First-principles data

formula & space group & case & theory & result \\
\hline
green phase BaHo$_2$CuO$_5$ & - & evaluated at temperature T = 600 K & DFT-r2SCAN & median phonon MFP for thermal transport 25 nm; median v$_g$ of heat-carrying phonons 2.6 km s⁻¹; median lifetime of heat-carrying phonons 7.3 ps \\
AlSiS$_3$ & #162 & - & r2SCAN+rVV10 & first moment of the normalized aluminum partial phonon density of states 261 cm^-1; first moment of the normalized silicon partial phonon density of states 404 cm^-1; first moment of the normalized sulfur partial phonon density of states 266 cm^-1 \\
BaGe2F6 & C2/c & - & DFT-r2SCAN & first moment of the normalized barium partial phonon density of states 96 cm^-1; first moment of the normalized germanium partial phonon density of states 183 cm^-1; first moment of the normalized fluorine partial phonon density of states 260 cm^-1 \\
Sr$_3$GeSe$_4$ & #25 & - & r2SCAN and r2SCAN+rVV10 & static ε$_r$ 62 \\